Simulation summary

At the transition-state theory on optB88-vdW//r2SCAN+rVV10 (no better than guessing on published processes) level, the initial uptake of bis(cyclopentadienyl)ruthenium with no inhibitor on Ru(0001) (clean) vs. a-Al2O3 (7.2 F per nm²) (precursor pressure of 10 Pa) (remark: r2SCAN+rVV10 missed its lab check on sticking probabilities; first steps on ideal surfaces, not a film's selectivity; one patch of a glass that a learned potential made; the limits are for a further step that takes 1 s or no time; the slab has a lower form; this approach missed its lab check on selectivity; uptake on Ru(0001) may be too high; uptake on fluorinated Al2O3 may be too low) shows a log10(r_Ru(0001) / r_F-Al2O3), lower limit, at 150 °C of 28.9, a log10(r_Ru(0001) / r_F-Al2O3), lower limit, at 250 °C of 24.3, a log10(r_Ru(0001) / r_F-Al2O3), lower limit, at 350 °C of 21.0, an upper limit of log₁₀ of R(Ru(0001))/R(F-passivated Al2O3) at T = 150 °C of 37.1, an upper limit of log₁₀ of R(Ru(0001))/R(F-passivated Al2O3) at T = 250 °C of 33.2 and an upper limit of log₁₀ of R(Ru(0001))/R(F-passivated Al2O3) at T = 350 °C of 30.6.